DFT results

1. GePdPtSi (Pmc21), neutral platinum antisite on the palladium site, vs. pure elements, 32 atoms/cell: PET-OMAD-S (machine-learned potential) energy of formation -0.18 eV
2. MoPO5 (P4/n), neutral P-on-Mo antisite, 28-atom cell: DFT-r2SCAN total spin magnetic moment of the cell 3 μ_B, max. atomic spin moment ms 0.891 μ_B
3. AlH4Li (P-43m), (110) surface plane, slab thickness = 11.3 Å: DFT-r2SCAN ionization energy 7.46 eV
4. NbP2Ta (Pc), tellurium-for-phosphorus substitution (site 2 of 2), on 1 of 16 sublattice sites: DFT-r2SCAN cell length a 4.747 Å, b 4.749 Å, c-axis lattice parameter 6.209 Å, mean dopant-site bond length (CN = 6) 2.675 Å, change in cell volume per atom 2.064 %
5. BiSb3SeTe5 (Cm): PBE+D3(BJ) mean layer spacing 9.917 Å
6. MoGeSi (Pnma), (100) surface, 9.3 Å film: DFT-PBEsol specific surface energy 2.29 J m⁻²
7. MgBeO2 (P3m1), (11-20) surface, 13.5 Å film: DFT-PBE electron affinity χ 1.73 eV
8. Ge2Hf3SiN8 (Pm): PET-OMAD-S (machine-learned potential) frequency of the highest optical mode at Γ in the computed cell 930.6 cm^-1
9. CsI6RbSn (F-43m), antimony-for-tin substitution, on 1 of 4 sublattice sites: DFT-PBEsol cell length a 11.51 Å, mean dopant-site bond length (CN = 6) 2.909 Å, change in cell volume per atom 0.239 %
10. MoNbS3Se (Cm), ultrathin sheet, 2L: DFT (LDA) N(E) within ~0.2 eV of EF 0.491 states/eV per atom
11. O6Pb2TiZr (Amm2), (010) surface plane, slab thickness = 8.0 Å: DFT (LDA) electron affinity χ 3.09 eV
12. CSi7 (R3m), (11-20) surface plane, slab thickness = 5.5 Å: DFT-PBEsol specific surface energy 1.06 J m⁻²